A copper dopant on a nickel site (Cu_Ni) (site 2 of 2) in CoNi₆Ti (space group P4/mmm) (1 out of 24) was studied in DFT-r2SCAN, where its ΔE_sub equals 0.31 eV. Neutral antisite tellurium on the sulfur sublattice (Te_S) in ordered MgS₀.₅Te₀.₅ (space group I4̄2d) (pure-element reservoirs, 32-atom supercell) was studied in DFT-PBEsol, where its formation enthalpy equals 1.34 eV. The neutral carbon vacancy (V_C) (next to 4 Nb and 2 Ta) in C₆Nb₄TaTi (space group P1) (pure-element reservoirs, 36-atom supercell) was studied in PET-OMAD-S (machine-learned potential), where its formation enthalpy equals 0.13 eV. W substituting for V in Y2VIr3 (space group R-3m) (1 in 4) was studied in r²SCAN+SOC, where its ΔE_sub equals 0.64 eV. Within DFT-HSE06, a cadmium dopant on a silver site (Cd_Ag) in Ag₂AuCa₄ (space group R3̄m) (1 out of 8) is found to have a density of electronic states g(E) within roughly 0.4 eV on either side of the Fermi level of 0.598 states/eV per atom. Within WC, neutral antisite antimony on the sulfur sublattice (Sb_S) in La₄SSbSe₂ (space group Imma) (pure-element reservoirs, 32-atom supercell) (remark: doubtful: it includes the strain energy of another functional's geometry) is found to have a formation enthalpy of 1.84 eV. Ge₃La₂Pd₂Si (space group Amm2) was studied in rev-vdW-DF2 (remark: doubtful: it includes the strain energy of another functional's geometry), where its ΔH_f equals -0.80 eV atom⁻¹. Within DFT-HSE06, a Ga₂VZr₆(101̄0) slab (space group P6̄2m) (13.0 Å slab) is found to have a density of electronic states g(E) within roughly 0.2 eV on either side of the Fermi level of 0.746 states/eV per atom. Within r²SCAN+D3(BJ), a neutral Ca vacancy (12-fold site) in Ca3Au2Zn2Sb4 (space group P-3m1) (44-atom cell, from the pure elements) (remark: doubtful) is found to have a formation enthalpy of 3.21 eV. a Rh₂Sn₂Sr(101) slab (space group I4/mmm) (8.2 Å slab) was studied in MS-PBEl, where its workfunction equals 3.90 eV. Bi substituting for As (site 2 of 3) in Ga4AlP2As3 (space group Imm2) (1 in 15) was studied in DFT-r2SCAN, where its a-axis lattice constant equals 3.965 Å, its b equals 3.965 Å, its lattice constant c equals 28.06 Å, its average distance from the dopant site to its 4 nearest neighbors equals 2.637 Å and its relative variation of the volume per atom equals 1.388 %. GeHfO₈Sn₂ (space group Cmmm) was studied in DFT (LDA), where its calculated widest DOS gap near the Fermi level E_F equals 1.606 eV and its calculated HOMO-LUMO energy gap ΔE_HL equals 1.606 eV. Within HSEsol, the (110) surface of Ir3Ni (space group Pmmm) (8.7 Å film) is found to have a workfunction of 5.56 eV. Within TM, a neutral native zirconium interstitial (Zrᵢ) in Al₂PZr₆ (space group P6̄2m) (pure-element reservoirs, 27-atom supercell) (remark: doubtful: it includes the strain energy of another functional's geometry) is found to have a formation enthalpy of 2.28 eV. Sc₂TiZn₆ (space group P6/mmm) was studied in DFT-r2SCAN, where its average volume per atom equals 16.4 Å^3/atom. As₃BiNa₄Rb₈ (space group Imm2) was studied in DFT-HSE06, where its calculated electronic band gap equals 0.53 eV. Within HSE06+D3(BJ), a bismuth dopant on a selenium site (Bi_Se) (site 6 of 9) in SSe₉Sn₃Ti₂ (space group P1) (1 out of 18) is found to have a ΔE_sub of 0.85 eV. Within DFT-PBEsol, a FeIr₂(112̄0) slab (space group P3̄m1) (4.0 Å slab) is found to have a workfunction of 4.86 eV. Within DFT-r2SCAN, a neutral Cu interstitial in AgCu8Se6 (space group R-3) (30-atom cell) is found to have a maximum host-atom displacement Δr_max of 0.223 Å. Al2Ga2N3P (space group Pm) was studied in SevenNet-l3i5 (machine-learned potential), where its polycrystalline longitudinal sound velocity equals 6.905 km s⁻¹, its speed of sound (shear waves, polycrystal) equals 3.706 km s⁻¹ and its θ_D from the mean sound velocity equals 523.2 K. AsCdGeP (space group I2₁2₁2₁) was studied in AM05 (remark: doubtful: it includes the strain energy of another functional's geometry), where its ΔH_f equals -0.07 eV atom⁻¹. Within DFT-HSE06, a (110)-oriented film of FeGaMn₂ (approximately 8 Å thick, with Sn on the outermost Ga sites) (remark: doubtful) is found to have a workfunction of 4.31 eV. The (11-20) surface of Mg2LaZn2Sn2 (space group R-3m) (11.7 Å film) was studied in r²SCAN+SOC, where its workfunction equals 3.76 eV. The neutral palladium vacancy (V_Pd) (next to 2 Au, 4 In and 6 Pd) in AuIn₂Pd₅ (space group I4/mmm) (supercell of 32 atoms) was studied in DFT-PBEsol, where its density of electronic states g(E) within roughly 0.4 eV on either side of the Fermi level equals 0.497 states/eV per atom. Within AM05, Br substituting for Te in MgHgSeTe (space group Pmm2) (1 in 8) is found to have a calculated widest DOS gap near the Fermi level E_F of 0.328 eV and a calculated HOMO-LUMO energy gap ΔE_HL of 0.000 eV. Within DFT-r2SCAN, CeS₆Y₃ (space group P2₁/m) is found to have a largest single-site spin moment (m_max) of 0.969 μ_B. Within DFT-PBEsol, Al₂Ga₃N₃P₂ (space group R3m) is found to have a lowest q = 0 optical phonon frequency ν_opt (minus sign if imaginary) of 59.96 cm⁻¹. Within rev-vdW-DF2, a two-dimensional crystal of phosphorus (space group P3̄m1) (3 layers thick) is found to have a mean distance to the closest neighbouring atom of 2.270 Å, a vertical distance between the top and bottom atoms of 10.33 Å and an average spacing between neighboring layers of 4.538 Å. The (101) surface of MgTaN2 (space group I41/amd) (11.5 Å film) was studied in DFT-PBEsol, where its surface energy per unit area equals 2.53 J/m2. Within DFT-PBEsol, a GdOPZn(112̄0) slab (space group R3̄m) (3.9 Å slab) is found to have a valence band maximum below the vacuum level of 4.64 eV. A copper dopant on a zinc site (Cu_Zn) in RuZn₆ (space group Fm3̄m) (1 out of 24) was studied in DFT-PBEsol, where its density of electronic states g(E) within roughly 0.4 eV on either side of the Fermi level equals 0.340 states/eV per atom. Within DFT-r2SCAN, Ni8Cu3 (space group C2/m) is found to have a density of electronic states g(E) within roughly 0.4 eV on either side of the Fermi level of 1.074 states/eV per atom, a spin polarization P close to the Fermi level of -69.24 % and a largest single-site spin moment (m_max) of 0.784 μ_B.